Formula & System & Functional & Remark & NQCC C_Q for ¹⁷O [MHz] \\
\hline
low-density amorphous InGaZnO$_4$ (5.24 g/cm³) & O atom (bonded to 1 Ga and 2 Zn; 2.94 Å from the defect) at an O vacancy holding one H (charge +1; as H on metal; the missing O was bonded to 2 Ga and 1 Zn; nearest metals Ga at 1.8 Å, Ga at 1.9 Å, Zn at 2.6 Å, Zn at 3.0 Å and Zn at 3.2 Å) & LAK on r2SCAN geometries & such values missed their lab check; a learned potential made the glass & 3.29 \\
amorphous In-Ga-Zn oxide (In:Ga:Zn = 4:2:3) & O atom (bonded to 4 In; 3.10 Å from the defect) at interstitial H (charge -1; as H on metal; nearest metals Zn at 1.6 Å, In at 2.1 Å, In at 2.9 Å, In at 3.0 Å and In at 3.1 Å) & LAK on r2SCAN geometries & such values missed their lab check; a learned potential made the glass; usually not the lowest form at this charge & -3.06 \\